TiVCo2Si2 (titanium vanadium cobalt silicide) (#11) by DFT (PBE) => lattice constant a 6.033 Å, lattice constant b 3.647 Å, lattice constant c 6.865 Å, density 5.999 g/cm³, mean distance to the nearest neighbour 2.366 Å, β of the conventional cell 90.74 °
Ag-Pt compound AgPt (#123) by DFT-LDA => calculated band gap 0.0 eV
MnPtSb (F-43m), neutral Mn vacancy, 24-atom cell, from the pure elements by DFT (PBE) => formation energy 0.9 eV
In2SeS2 (#9), chlorine replacing selenium, 25% Cl doping by DFT-LDA (remark: doubtful: the moment doesn't fit the electron count, so bands are partly filled on this k-mesh) => net spin moment of the cell 0.778 μB, largest spin moment on one atom 0.215 μB
ordered InSb0.5As0.5 (010) surface (#8), film thickness 6.7 Å by DFT-LDA => ionization potential 4.8 eV
Mg2ZnO3 (magnesium zinc oxide) (#11) by r2SCAN meta-GGA => bulk modulus 175 GPa
WReO6 (tungsten rhenium oxide) (#123), neutral rhenium monovacancy, 32-atom supercell by DFT (PBE) => mean outward shift of the defect site's first shell of neighbours 0.061 Å, largest shift of a host atom 0.224 Å
ordered Ge0.9Si0.1 (#160), arsenic replacing silicon, 1 in every 4 substituted by DFT (PBEsol) => lattice constant a 4.020 Å, lattice constant c 48.82 Å, mean distance from the doped site to its 4 nearest neighbours 2.522 Å, change in volume per atom 1.267 %
In3P2As (11-20) surface (#156), film thickness 4.2 Å by MACE-MPA-0 (machine-learned potential) => surface energy 0.4 J/m²
cubic ScN (110) surface, film thickness 4.7 Å by DFT (PBE) => density of states within about 0.2 eV of the Fermi level 0.257 states/eV per atom
defect chalcopyrite CdAl2Te4 by DFT (PBE) => lattice constant a 6.273 Å, lattice constant c 11.94 Å [measured: a = 6.011, c = 12.21 Å (defect chalcopyrite, 298 K, structure assignment uncertain)]
HfZr4N5 (R-3m), B substituting for N (site 3 of 3), 5% B by DFT (PBEsol) => lattice constant a 3.219 Å, lattice constant c 39.54 Å, mean distance from the doped site to its 6 nearest neighbours 2.289 Å, change in volume per atom 0.952 %
LiNbO3-type LiTaO3, neutral tantalum monovacancy, 40-atom cell, chemical potentials of the pure elements by DFT (PBE) => formation energy 18.1 eV
VNbN2 (P3m1), (11-20) surface, 4.7 Å film by DFT (PBE) => mean distance to the nearest neighbour 1.900 Å, distance between the film's outermost nuclei 3.321 Å, shortest distance between two atoms 1.851 Å
ordered In0.5Al0.5N (010) surface (#26), film thickness 5.8 Å by HSE06@PBE => calculated smallest direct gap 2.508 eV [measured: In0.5Al0.5N (alloy, wurtzite, P63mc): optical gap 2.56 eV (film, sputtered on sapphire, degenerate n-type 10^20-10^21 cm-3, Burstein-Moss shifted)]
ordered In0.5Ga0.5Se (#186) by PBE+D3(BJ) => formation energy -0.5 eV per atom
SnSi5C3Ge3 (#156), phosphorus replacing germanium (site 3 of 3), 1 in every 9 substituted by GFN1-xTB (tight binding) => density of states within about 0.4 eV of the Fermi level 0.121 states/eV per atom
Pt-Cu-Al compound Pt2CuAl6 (#139), (100) surface plane, film thickness 8.3 Å by r2SCAN meta-GGA => density of states within about 0.2 eV of the Fermi level 0.421 states/eV per atom
InGa3Se4 (P3m1), neutral In vacancy, 32-atom cell by PBE0 (remark: doubtful) => net spin moment of the cell 1 μB
In4GaP2As3 (R3m) by DFT (PBEsol) (remark: doubtful) => elastic constant C44 25.87 GPa, Poisson's ratio (Hill average) 0.312, Vickers hardness (empirical estimate) 3.949 GPa, longitudinal speed of sound in a polycrystal 4.287 km/s, transverse speed of sound in a polycrystal 2.241 km/s, elastic Debye temperature 251.9 K
GaAl2BN4 (#6), neutral gallium monovacancy, 32-atom cell, chemical potentials of the pure elements by rev-vdW-DF2 => formation energy 6.3 eV
In3PAs2 (#44), germanium replacing indium (next to 2 As and 2 P), 6.67% Ge doping by r2SCAN meta-GGA => calculated gap between filled and empty levels 0.000 eV
Mn-Ga compound MnGa, slab model of the (110) surface, approx. thickness: 9 Å, orientation: {100} (parent cubic basis) by revPBE => density of states within about 0.2 eV of the Fermi level 0.644 states/eV per atom, spin polarisation near the Fermi level -2.66 %, largest spin moment on one atom 2.704 μB
fluorite-type NiSi2, gold replacing nickel, 1 in every 8 substituted by vdW-DF2 => density of states within about 0.4 eV of the Fermi level 0.300 states/eV per atom
cubic perovskite CsCdF3 (Pm-3m), neutral Cd vacancy, 40-atom cell by DFT (PBE) (remark: doubtful: the moment doesn't fit the electron count, so bands are partly filled on this k-mesh) => calculated widest gap near the Fermi level 3.724 eV, calculated gap between filled and empty levels 0.000 eV
WSSe (#160), isolated sheet, 2 ML by HSE06@PBE (remark: doubtful) => electron affinity 3.0 eV
In-Sn compound InSn (#12) by DFT (PBE) => shortest distance between two atoms 2.997 Å
FeAlGaF9 (P3m1) by DFT (PBE) => density 3.285 g/cm³, mean distance to the nearest neighbour 1.865 Å, lattice constant a 5.358 Å, lattice constant c 6.578 Å, mean distance from Al to its 6 nearest neighbours 1.828 Å, mean distance from Ga to its 6 nearest neighbours 1.914 Å
BaCd2SbBi (11-20) surface (#156), film thickness 4.9 Å by revPBE => electron affinity 2.5 eV
Si3GeCSn (#1) by DFT (PBEsol) => density 4.274 g/cm³, mean distance to the nearest neighbour 2.042 Å, lattice constant a 6.468 Å, lattice constant b 6.492 Å, lattice constant c 6.492 Å, mean distance from Ge to its 4 nearest neighbours 2.368 Å
ordered Sb2Te1.5S1.5, isolated sheet by r2SCAN meta-GGA => electron affinity 4.3 eV
ordered InP0.5As0.5 (11-20) surface (#160), film thickness 6.4 Å by DFT (PBE) => ionization potential 5.1 eV